- CdZn11 (space group Pmm2): SevenNet-0 (machine-learned potential) lowest optical phonon at the zone centre (negative if imaginary) 23.17 cm⁻¹
- CuCoAl (space group Pmmm): DFT (PBE) lowest optical phonon at the zone centre (negative if imaginary) 108.2 cm⁻¹